## Ag₃In in I4/mmm, (100) surface, t_film = 8.3 Å
HSE06 results
computed energy band gap: 0.00 eV

## CaPtGa₅ in P4/mmm, Cd_Ga center (12-fold site), on 1 of 20 sublattice sites
SCAN+rVV10 results
density of states N(E) averaged over approximately EF ± 0.4 eV: 0.284 states/eV per atom

## α-dimagnesium tricarbide, (001) surface, t_film = 5.6 Å
r2SCAN results
ionization energy: 3.51 eV

## Ti₂Pt₃Cu₃ in R32, (101̄0) surface, t_film = 4.0 Å
PBEsol results
density of states N(E) averaged over approximately EF ± 0.2 eV: 0.677 states/eV per atom

## CdMg3ZnO5 in P1
LDA results
remark: doubtful: it includes the strain energy of another functional's geometry
formation enthalpy: -2.36 eV per atom

## HfTiZr₂S₈ in C2
MACE-MPA-0+D3(BJ) (machine-learned potential) results
mixing enthalpy with respect to C2/c HfZrS₄ and C2/c TiZrS₄: 3.230 meV atom⁻¹

## Pd₂Te₃ in R3̄c
HISS results
density of states N(E) averaged over approximately EF ± 0.2 eV: 0.401 states/eV per atom

## CrRu2Zn in P4/mmm, neutral Cr-on-Zn antisite, 32-atom cell
PBEsol results
remark: doubtful
density of states N(E) averaged over approximately EF ± 0.4 eV: 0.930 states/eV per atom
spin polarization around the Fermi energy: 5.19 %
total magnetization of the cell: 3.576 Bohr magnetons
maximum site-projected spin moment: 1.041 Bohr magnetons

## Mg₂CdHgSe₄ in P3m1
HSE06 results
formation enthalpy: -0.97 eV per atom

## Hf₂Ir₂CoNiAl₂ in P4̄m2, Au_Ir center (site 1 of 2), on 1 of 8 sublattice sites
r2SCAN results
remark: doubtful
density of states N(E) averaged over approximately EF ± 0.4 eV: 0.369 states/eV per atom
spin polarization around the Fermi energy: 29.86 %
total magnetization of the cell: 5.853 Bohr magnetons
maximum site-projected spin moment: 1.528 Bohr magnetons

## AuPS2 in Pm, sheet, 2 layers
HSE06+D3 results
remark: doubtful
electron affinity χ: 3.68 eV

## HfPtAl in P6̄2m, (101̄0) surface, t_film = 6.1 Å
PBEsol results
electron work function: 4.11 eV

## Fr2NaInF6 in Fm-3m, (110) surface, 9.5 Å film
HISS results
ionization energy: 9.72 eV

## TiAsSe₄ in P2/m
rev-vdW-DF2 results
density of states N(E) averaged over approximately EF ± 0.4 eV: 0.468 states/eV per atom

## CsKZn₂SbP in C2/m
PET-MAD-S 1.6 (machine-learned potential) results
mean atomic volume: 29.7 Å³ per atom

## YNbN₂O in Pmc2₁
HSE12+SOC results
mean atomic volume: 12.9 Å³ per atom

## ordered Cd₀.₅Hg₀.₅Te in Cm
PBEsol results
computed energy band gap: 0.00 eV

## CsPO2H2 in Pnma, Si substituting for P, 1 in 8
r2SCAN+rVV10 results
substitutional energy: 2.26 eV

## Ru3Al2Ge in P2/m
PBEsol results
density of states N(E) averaged over approximately EF ± 0.4 eV: 0.576 states/eV per atom

## BaH2O7Br2 in C2/c
rSCAN results
computed maximum bandgap in the neighbourhood of the Fermi energy: 4.959 eV
computed gap between the highest occupied and lowest unoccupied levels: 4.959 eV

## Rh2Pt in P-3m1, (0001) surface, 19.9 Å film
TM results
surface energy per unit area: 2.82 J/m2

## MgTi₂Ir₂, slab model of the (101) surface, roughly 11 angstroms thick, using the ordered phase's crystallographic axes
HSE06 results
density of states N(E) averaged over approximately EF ± 0.2 eV: 0.501 states/eV per atom

## La2IrNi4Sb3 in P-4m2
vdW-DF-C09 results
density of states N(E) averaged over approximately EF ± 0.4 eV: 0.920 states/eV per atom

## Hf₂ZrTiPt₄S₁₆ in C2/m
optB88-vdW results
remark: doubtful: it includes the strain energy of another functional's geometry
mixing enthalpy with respect to P2/m HfZrPt₂S₈ and P2/m HfTiPt₂S₈: -0.483 meV atom⁻¹

## Co₅Al₂Ga₄ in Imm2
MACE-MPA-0 (machine-learned potential) results
incompressibility: 158 GPa

## Ti₃Co₄Ag in C2/m
PBEsol results
density of states N(E) averaged over approximately EF ± 0.4 eV: 0.792 states/eV per atom

## Nb2In5, (100) film, about 10 Å thick
LDA results
density of states N(E) averaged over approximately EF ± 0.2 eV: 0.832 states/eV per atom

## KAcSeTe in R3m, (11-20) surface, 9.3 Å film
PBEsol results
electron affinity χ: 2.36 eV

## Au2Ag6Sb in Immm, (010) surface, 4.3 Å film
HISS results
density of states N(E) averaged over approximately EF ± 0.2 eV: 0.289 states/eV per atom

## Ba₅Ga₂Al₃Sn in P6̄m2
r2SCAN+SOC results
remark: doubtful
density of states N(E) averaged over approximately EF ± 0.4 eV: 0.348 states/eV per atom

## CsMg₂Cd₂As₃ in Pmmm, Hg_Cd center, on 1 of 8 sublattice sites
HSE06 results
computed maximum bandgap in the neighbourhood of the Fermi energy: 1.306 eV
computed gap between the highest occupied and lowest unoccupied levels: 1.306 eV

## MgLaCuZn in F4̄3m, (110) surface, t_film = 9.7 Å
PBEsol results
electron work function: 2.98 eV